{"formula": "WMoN", "sg": "I41md", "case": "(110) surface, 7.5 Å film", "xc": "PBEsol", "work function φ [eV]": 4.34}
{"formula": "1T-TiSe2", "sg": "P-3m1, #164", "case": "two-dimensional (2D) nanosheet, N = 2 layers", "xc": "optB88-vdW", "work function φ [eV]": 5.52}
{"formula": "tetragonal NiCoHfSi2", "sg": "I-4m2, #119", "case": "(100) slab, film thickness 7.4 Å", "xc": "LDA", "work function φ [eV]": 4.68}
{"formula": "Ga6MnLa2", "case": "slab model of the (111) surface, approximately 10 Å thick, indexed in the ordered unit cell, with Al on the outermost Ga sites", "xc": "PBEsol", "work function φ [eV]": 3.97}
{"formula": "rhombohedral SrSi2", "sg": "R-3m, #166", "case": "(11-20) slab, film thickness 9.7 Å", "xc": "PW91", "work function φ [eV]": 3.23}
{"formula": "rock-salt NbC", "sg": "Fm-3m, #225", "case": "(001) slab, film thickness 13.3 Å", "xc": "PBEsol", "work function φ [eV]": 3.79, "experimental value": "NbC (Fm-3m): work function = 4.02 eV (298 K)"}
{"formula": "VMoCo2Si2", "sg": "Pmn21", "case": "(100) surface, 5.3 Å film", "xc": "PBEsol", "work function φ [eV]": 4.89}
{"formula": "PtSeTe", "sg": "P3m1", "case": "(11-20) surface, 5.9 Å film", "xc": "PBE", "work function φ [eV]": 4.98}